Simulation summary

## lacunar spinel AlV4S8(100) surface [F-43m], 4 S termination above 2 V
r2SCAN results
shift of the outer S atoms toward the vacuum, relative to the slab midplane: 0.06 Å

## Ca2ZrS4 [Pbam], (010) surface, ending in S over Ca
r2SCAN results
shift of the outer S atoms toward the vacuum, relative to the slab midplane: -0.10 Å

## Cu2Mn3O8(100) surface [C2/m], Cu termination above 2 O
r2SCAN+U results
shift of the outer Cu atoms toward the vacuum, relative to the slab midplane: -0.70 Å

## Ba4InIr3O12(001) surface [C2/m], a half layer of In termination above O
r2SCAN results
shift of the outer In atoms toward the vacuum, relative to the slab midplane: 0.20 Å

## Ca3Ga2P4 [C2/c], (10-1) surface, ending in Ga over CaP
r2SCAN results
shift of the outer Ga atoms toward the vacuum, relative to the slab midplane: -0.63 Å

## Y2P4O13 [C2221], (110) surface, ending in O (out of YPO2) over O, YPO (out of YPO2) and O
r2SCAN results
shift of the outer O atoms toward the vacuum, relative to the slab midplane: -0.11 Å

## CrMoO4(111) surface [Cmm2], a half layer of Cr termination above O and MoO
r2SCAN results
shift of the outer Cr atoms toward the vacuum, relative to the slab midplane: -0.81 Å

## PdAu4In2(010) surface [Cmmm], a half layer of PdIn2 termination above 4 Au
r2SCAN results
shift of the outer Pd atoms toward the vacuum, relative to the slab midplane: -0.30 Å
shift of the outer In atoms toward the vacuum, relative to the slab midplane: -0.10 Å

## Cu2SiSe2S(310) surface [Cmc2_1], Se (out of SiSe2S) termination above Cu, SiSeS (out of SiSe2S) and Cu
r2SCAN results
shift of the outer Se atoms toward the vacuum, relative to the slab midplane: -0.03 Å

## Sc2TiO5(110) surface [Cmc2_1], 2 O termination above O
r2SCAN results
shift of the outer O atoms toward the vacuum, relative to the slab midplane: -0.04 Å

## HoRh(111) surface [Pm-3m], a half layer of Rh termination above Ho
r2SCAN results
shift of the outer Rh atoms toward the vacuum, relative to the slab midplane: -0.52 Å

## Zr4AlC2 [Cmcm], (001) surface, ending in half a plane of ZrAl over Zr
r2SCAN results
shift of the outer Al atoms toward the vacuum, relative to the slab midplane: -0.63 Å
shift of the outer Zr atoms toward the vacuum, relative to the slab midplane: -0.44 Å

## Y6In2C(111) surface [Fm-3m], Y3In termination above C
r2SCAN results
shift of the outer Y atoms toward the vacuum, relative to the slab midplane: 0.05 Å
shift of the outer In atoms toward the vacuum, relative to the slab midplane: -0.15 Å

## Ba3(CO3)Cl4(001) surface [Pnma], Cl termination above Ba
r2SCAN results
shift of the outer Cl atoms toward the vacuum, relative to the slab midplane: -0.19 Å

## Sr2CoZnN(110) surface [P4/mmm], a half layer of Sr termination above CoZnN
r2SCAN results
shift of the outer Sr atoms toward the vacuum, relative to the slab midplane: -0.11 Å

## Mn2TiO6(10-10) surface [P-31m], a half layer of MnO2 termination above a half layer of MnO2 and TiO2
r2SCAN+U results
shift of the outer O atoms toward the vacuum, relative to the slab midplane: 0.04 Å
shift of the outer Mn atoms toward the vacuum, relative to the slab midplane: -0.26 Å

## ScRuGe(10-10) surface [P-62m], Sc termination above Ge
r2SCAN results
shift of the outer Sc atoms toward the vacuum, relative to the slab midplane: -0.15 Å

## Ni2CuAl3 [P4/mmm], (110) surface, ending in Ni2CuAl3 over Ni2CuAl3
r2SCAN results
shift of the outer Ni atoms toward the vacuum, relative to the slab midplane: -0.12 Å
shift of the outer Cu atoms toward the vacuum, relative to the slab midplane: 0.01 Å
shift of the outer Al atoms toward the vacuum, relative to the slab midplane: 0.07 Å

## Sc6CoAl2 [P-62m], (10-10) surface, ending in Sc over Al
r2SCAN results
shift of the outer Sc atoms toward the vacuum, relative to the slab midplane: -0.19 Å

## K2NiF4-type K2MnF4(101) surface, a half layer of F termination above K
r2SCAN+U results
shift of the outer F atoms toward the vacuum, relative to the slab midplane: -0.09 Å

## Y3GaS6(110) surface [Cmc2_1], S termination above Y
r2SCAN results
shift of the outer S atoms toward the vacuum, relative to the slab midplane: -0.05 Å

## La6IrO12(0001) surface [R-3], 3 O termination above 3 O and 3 La
r2SCAN results
shift of the outer O atoms toward the vacuum, relative to the slab midplane: -0.18 Å

## triclinic WO3(001) surface [P-1], O termination above WO2
r2SCAN results
shift of the outer O atoms toward the vacuum, relative to the slab midplane: 0.18 Å

## Ba2ZnWO6(111) surface [Fm-3m], a half layer of Zn termination above BaO3
r2SCAN results
shift of the outer Zn atoms toward the vacuum, relative to the slab midplane: -0.62 Å

## InSiTe3 [P-31m], (10-11) surface, ending in Te over In
r2SCAN+rVV10 results
shift of the outer Te atoms toward the vacuum, relative to the slab midplane: -0.01 Å

## NbV2S(010) surface [Cmcm], S termination above 2 V
r2SCAN results
shift of the outer S atoms toward the vacuum, relative to the slab midplane: 0.02 Å

## tetragonal scheelite BiVO4(112) surface, O termination above O
r2SCAN results
shift of the outer O atoms toward the vacuum, relative to the slab midplane: -0.17 Å

## CaZn2(011) surface [Imma], Ca termination above Zn
r2SCAN results
shift of the outer Ca atoms toward the vacuum, relative to the slab midplane: 0.02 Å

## Ca2Sb2O2Se3 [C2/m], (100) surface, ending in half a plane of Se over Ca
r2SCAN results
shift of the outer Se atoms toward the vacuum, relative to the slab midplane: 0.24 Å

## CaGaGe(10-10) surface [P6_3/mmc], a half layer of Ca termination above GaGe
r2SCAN results
shift of the outer Ca atoms toward the vacuum, relative to the slab midplane: -0.26 Å

## MgMnGe2O6 [C2/c], (110) surface, ending in O over Mn
r2SCAN+U results
shift of the outer O atoms toward the vacuum, relative to the slab midplane: -0.02 Å

## Ni2AuSn4(0001) surface [R-3m], Sn termination above Ni
r2SCAN results
shift of the outer Sn atoms toward the vacuum, relative to the slab midplane: -0.04 Å